Computed values

K3ScCl6 (space group R-3), +2.4% uniaxial strain along [0001], other dimensions held by mTASK -> calculated Eg^dir 5.871 eV